At the DFT-PBEsol level, LaCu2AlO4 in C2/m (at 10 GPa) shows a mean electron mass of 0.51 electron masses. According to DFT-r2SCAN, SnHfO2S in P4/mmm has a mean electron mass of 0.14 electron masses. According to DFT-PBE, ordered Ge0.5Si0.5O2 in P63 has a mean electron mass of 0.54 electron masses. At the DFT-PBEsol level, InGa2Al3As6 in Pm shows a mean electron mass of 0.06 electron masses. At the DFT-PBE level, vacancy-ordered double perovskite Cs2SnCl6 in Fm-3m (-3% biaxial strain in the (110) plane) shows a mean electron mass of 0.64 electron masses. According to DFT-PBEsol, GaAl4P4As in R3m (at 8 GPa) has a mean electron mass of 0.31 electron masses. According to DFT (LDA), Na3SbSeS3 in R3m (-2.25% biaxial strain in the (0001) plane) (remark: doubtful) has a mean electron mass of 0.76 electron masses. According to PBEsol+D3, NaLiAs2Se4 in Cm has a mean electron mass of 0.11 electron masses.